Simulation summary

NiAs-type CoSb (P63/mmc), neutral Sb vacancy, Sb-rich by r2SCAN (remark: ends as Co on Sb's site beside a vacancy of Co) → ΔE$_{f}$ 2.50 eV
Bi$_{2}$Ca$_{4}$Te (I-42d, #122), neutral vacant Bi site, Bi-rich by r2SCAN+rVV10 → ΔE$_{f}$ 3.95 eV
Sc$_{2}$SeS$_{2}$ (Immm, #71), neutral vacant S site, S-rich by r2SCAN → ΔE$_{f}$ 4.21 eV
argyrodite-type Ag$_{7}$AsS$_{6}$, neutral vacant S site, 12b lattice site, (x, y, z) = (0.13, 0.12, 0.86), S-rich chemical potential limit by r2SCAN → ΔE$_{f}$ 0.72 eV
Zn$_{2}$BaSi$_{2}$O$_{7}$ (Cmcm, #63), neutral vacant Si site, Si-rich by r2SCAN → ΔE$_{f}$ 12.26 eV
Ag2ZnSiO4 (I-4), neutral Zn vacancy, Zn-rich by r2SCAN → ΔE$_{f}$ 5.22 eV
Nb21S8 (I4/m), neutral Nb vacancy, site 2a at 0 0 0, Nb-rich by r2SCAN → ΔE$_{f}$ 0.86 eV
ordered Mg$_{0.75}$Cd$_{0.25}$Te (P-43m, #215), neutral vacant Mg site, Mg-rich by r2SCAN+rVV10 → ΔE$_{f}$ 4.35 eV
L12 Pt$_{3}$V, neutral vacant vanadium site, V-rich by r2SCAN → ΔE$_{f}$ 2.08 eV
C54-TiSi$_{2}$, neutral vacant Si site, Si-rich by r2SCAN → ΔE$_{f}$ 2.48 eV
CaWO4 (I41/a), neutral Ca vacancy, Ca-rich by r2SCAN → ΔE$_{f}$ 11.70 eV
CsHIF7 (P-1), neutral F vacancy, site 2i at 0.47 0.31 0.66, F-rich by r2SCAN → ΔE$_{f}$ 3.40 eV
FeLi$_{2}$F$_{5}$ (C2/c, #15), neutral vacant Li site, Li-rich by r2SCAN+U → ΔE$_{f}$ 6.66 eV
InSbS (C2/m, #12), neutral vacant Sb site, Sb-rich by r2SCAN+rVV10 → ΔE$_{f}$ 1.52 eV
C$_{14}$H$_{8}$Cu$_{2}$N$_{6}$O (C2/c, #15), neutral vacant Cu site, Cu-rich by r2SCAN+rVV10 → ΔE$_{f}$ 2.35 eV
inverse perovskite InLa$_{3}$N, neutral vacant La site, La-rich by r2SCAN+rVV10 → ΔE$_{f}$ 2.16 eV
Ru$_{2}$Y$_{5}$ (C2/c, #15), neutral vacant Y site, 8f site at (0.22, 0.08, 0.32), Y-rich conditions by r2SCAN → ΔE$_{f}$ 2.53 eV
Ti$_{7}$SiN$_{8}$ (Fm-3m, #225), neutral vacant Ti site, 4a site (0, 0, 0), Ti-rich conditions by r2SCAN → ΔE$_{f}$ 1.06 eV
Cr$_{4}$As$_{3}$ (Cm, #8), neutral vacant As site, 2a site (0.64, 0, 0.48), As-rich conditions by r2SCAN → ΔE$_{f}$ 2.26 eV
Ir$_{2}$Ca$_{2}$B (Immm, #71), neutral vacant Ir site, Ir-rich by r2SCAN → ΔE$_{f}$ 1.59 eV
Ni$_{13}$Y$_{3}$B$_{2}$ (P6/mmm, #191), neutral vacant Y site, 1a site (0, 0, 0), Y-rich conditions by r2SCAN → ΔE$_{f}$ 3.83 eV
VBa$_{2}$O$_{4}$ (P2$_{1}$/c, #14), neutral vacant O site, in the oxygen-rich limit, 4e position at fractional coordinates 0.29, 0.51, 0.08 by r2SCAN+U → ΔE$_{f}$ 5.70 eV
clinoenstatite (MgSiO$_{3}$), neutral vacant Si site, in the silicon-rich limit, 4e position at fractional coordinates 0.46, 0.16, 0.25 by r2SCAN → ΔE$_{f}$ 13.03 eV
InNbTe$_{2}$O$_{8}$ (Pca2$_{1}$, #29), neutral vacant O site, 4a site (0.19, 0.16, 0.99), O-rich conditions by r2SCAN → ΔE$_{f}$ 3.22 eV
CaCu3Ir4O12 (Im-3), neutral Cu vacancy, Cu-rich by r2SCAN → ΔE$_{f}$ 1.97 eV
Nb$_{4}$Sr$_{5}$O$_{15}$ (P-3c1, #165), neutral vacant Sr site, 4d (1/3, 2/3, z) with z = 0.03, Sr-rich chemical potentials by r2SCAN → ΔE$_{f}$ 9.44 eV
VOF$_{3}$ (P2$_{1}$/c, #14), neutral vacant O site, O-rich by r2SCAN+rVV10 → ΔE$_{f}$ 2.62 eV
BiLu$_{2}$O$_{2}$ (I4/mmm, #139), neutral vacant Bi site, Bi-rich by r2SCAN → ΔE$_{f}$ 1.08 eV
Ni$_{7}$Y$_{3}$B$_{2}$ (P6$_{3}$/mmc, #194), neutral vacant B site, 2b lattice site, (x, y, z) = (0, 0, 0.25), B-rich chemical potential limit by r2SCAN → ΔE$_{f}$ 1.12 eV
Sr2FeCrAsO3 (P4/nmm), neutral As vacancy, As-rich by r2SCAN → ΔE$_{f}$ 3.57 eV
ε-FeSi, neutral vacant Fe site, Fe-rich by r2SCAN → ΔE$_{f}$ 1.07 eV
BaCoOS (Cmcm), neutral Co vacancy, Co-rich by r2SCAN → ΔE$_{f}$ 1.45 eV